gaseous PtCl(CO)2⁻, singlet, anion of: dicarbonylchloroplatinum; ωB97X-D3(BJ); zero-point energy: 0.448 eV; lowest harmonic wavenumber: 53 cm-1; highest harmonic wavenumber: 2072 cm-1
α-cristobalite SiO2(101) with 4.9 OCH3 per nm², recoil ejection of CH3 from the surface, single 6.186 eV recoil event, entire CH3 fragment knocked perpendicularly away from the surface, initially held by 1 C–O bond with its C atom 1.02 Å lower than the highest atom, lateral cell area 1.63 nm², 0 K; r2SCAN molecular dynamics; rise of the CH3 (at 6.09 fs): 0.520 Å; rise of the CH3 (at 13.88 fs): 1.05 Å; rise of the CH3 (at 23.36 fs): 1.52 Å; rise of the CH3 (at 38.75 fs): 2.01 Å; rise of the CH3 (at 65.75 fs): 2.50 Å; rise of the CH3 (at 109.25 fs): 3.01 Å
P-doped Σ3 (111)[1-10] symmetric tilt grain boundary of fcc Rh, solute coverage of one atom per 0.75 nm²; DFT (PBEsol) (remark: the same calculation in r2SCAN missed its lab check); segregation energy from a substitutional site in bulk Rh (negative if bound) (most stable site): -0.09 eV
cubic rocksalt (B1) GaN doped with zirconium on 12.5% of the cation sites, charge-balanced by vacancies on 4.17% of the cation sites, stress-free, Ga40Zr6N48 SQS supercell, one configuration; DFT (LDA) (remark: the same calculation in r2SCAN+rVV10 missed its lab check); energy relative to the wurtzite phase: 556.3 meV per formula unit